CH3CH2O adsorbed on Ir(111) precovered with 1.9 hfac per nm² (1.61 nm² cell, hfac: hexafluoroacetylacetonate) was studied in rev-vdW-DF2 (remark: this method missed its lab check on clean surfaces; the clean surface's cell may differ in width), where its change in adsorption energy from the clean surface (positive if weaker) equals 0.08 eV.
atomic O adsorbed on Ru(0001) precovered with 1.9 Me-amd per nm² (1.59 nm² cell, Me-amd: N,N'-dimethylacetamidinate) was studied in r2SCAN+rVV10//rev-vdW-DF2 (remark: the same calculation in rev-vdW-DF2 missed its lab check on clean surfaces; the clean surface's cell may differ in width), where its change in adsorption energy from the clean surface (positive if weaker) equals 0.02 eV.